Calculated properties

* WMoTe4 (P-6m2), at 2 GPa: rev-vdW-DF2 lattice constant a 3.517 Å, lattice constant c 13.73 Å, density 8.924 g/cm³, mean distance to the nearest neighbour 2.730 Å, shortest distance from Mo to its first shell of neighbours 2.727 Å, longest distance from Mo to its first shell of neighbours 2.727 Å
* TaTiN2 (#166): DFT (PBE) lattice constant a 3.061 Å, lattice constant c 15.09 Å, density 10.45 g/cm³, mean distance to the nearest neighbour 2.157 Å, shortest distance from Ti to another atom 2.145 Å
* YGaO3 (P63/mmc), at 3 GPa: DFT (PBEsol) lattice constant a 3.492 Å, lattice constant c 11.44 Å, density 5.679 g/cm³, mean distance to the nearest neighbour 1.976 Å, mean distance from the Y site to its 6 nearest neighbours 2.244 Å
* ZnMg2O3 (#164), [0001] axis strained uniaxially by -1.5%: DFT (PBEsol) lattice constant a 3.006 Å, lattice constant c 7.199 Å, density 4.774 g/cm³, mean distance to the nearest neighbour 2.101 Å, shortest distance from O to its first shell of neighbours 2.091 Å, longest distance from O to its first shell of neighbours 2.131 Å